compound	space group	functional	density [g/cc]	energy above the lowest-energy combination of other phases [meV/atom]
orthorhombic CdVO3	Pnma, orthorhombic	r²SCAN+U	5.22	-14